At the r²SCAN level, RaAu (space group Pm-3m) shows a mass per unit volume of 10.18 g/cc, an energy above the lowest-energy combination of other phases of 50 meV atom⁻¹, a cohesive energy Ec of 3.10 eV atom⁻¹ and a DOS at EF of 0.88 per eV per atom.
According to r²SCAN, Li2Al2Si (space group I41/amd) has a mass per unit volume of 1.89 g/cc, a cohesive energy Ec of 3.16 eV atom⁻¹ and a DOS at EF of 0.224 per eV per atom.
At the r²SCAN level, tetragonal Na2ZnSnS4 shows a mass per unit volume of 3.03 g/cc, an energy above the lowest-energy combination of other phases of 28 meV atom⁻¹ and a cohesive energy Ec of 3.33 eV atom⁻¹.
According to r2SCAN+rVV10, TcOF5 (space group Pna2_1) has a mass per unit volume of 3.84 g/cc, an energy above the lowest-energy combination of other phases of 15 meV atom⁻¹ and a cohesive energy Ec of 3.99 eV atom⁻¹.